{"compound": "a-HfO2 (6.7 F/nm²)", "system": "surface Hf atom (bonded to 5 O and F, and to F of the adsorbate; 3.3 Å below the adsorbate-free surface's top heavy atom) beside intact adsorbed SiF4, surface coverage 0.84 nm⁻²", "method": "r²SCAN ΔSCF on r²SCAN+rVV10 geometries", "remark": "its lab check passed, but had no case like this; one small patch, and a learned potential made the glass; the surface is metastable, as it has a lower form; a bond of the surface opens; less sure for a transition metal in a compound", "core-level Hf 4f7/2 binding-energy shift (relative to the substrate's own line) [eV]": 0.64, "initial-state part of the Hf 4f7/2 shift (relative to the substrate's own line) [eV]": 0.48, "final-state (screening) part of the Hf 4f7/2 shift (relative to the substrate's own line) [eV]": 0.16}